Within transition-state theory on optB88-vdW//r2SCAN+rVV10, Mo(CO)6 adsorbed on a full inhibitor layer of CF3COOH (bound by CF3COOH → C2O2F3* + ½ H2; 5.6 per nm²) on bare TiN(100) slab (1.78 nm² cell) (remark: not checked against measurements; with estimated vibrations) is found to have a log10 of the rate constant of molecular desorption in s⁻¹ (150 °C) of 12.4.
Tricarbonyl(trimethylenemethane)ruthenium adsorbed on a full inhibitor layer of phenol (bound by phenol + OH* → C6H5O* + H2O; 4.1 per nm²), less one molecule per cell, on non-crystalline SiO2 with 4.1 surface OH groups per square nanometer (1.45 nm² cell) was studied in transition-state theory on rev-vdW-DF2//r2SCAN+rVV10 (remark: not checked against measurements; one patch of a glass that a learned potential made; the slab has a lower form; with estimated vibrations), where its log10 of the rate constant of molecular desorption in s⁻¹ (150 °C) equals 12.4.
(ethylcyclopentadienyl)(pyrrolyl)ruthenium adsorbed on a full inhibitor layer of butanethiol (bound by BuSH → C4H9S* + ½ H2; 6.1 per nm²), less one molecule per cell, on bare copper(111) (1.48 nm² cell) was studied in transition-state theory on optB88-vdW//r2SCAN+rVV10 (remark: not checked against measurements; with estimated vibrations), where its log10 of the rate constant of molecular desorption in s⁻¹ (150 °C) equals 9.1, its log10 of the rate constant of molecular desorption in s⁻¹ (250 °C) equals 10.8 and its log10 of the rate constant of molecular desorption in s⁻¹ (350 °C) equals 11.9.